{"formula": "CoPd2", "sg": "Immm", "case": "transition: Curie", "xc": "r2SCAN linear response", "MFA Curie temperature from linear-response J_ij [K]": 1034, "Weiss constant θ from linear-response J_ij [K]": 1034, "energy width of the spin-wave dispersion from a linear-response (LR) calculation [meV]": 264, "D_sw (linear response) [meV Å²]": 704}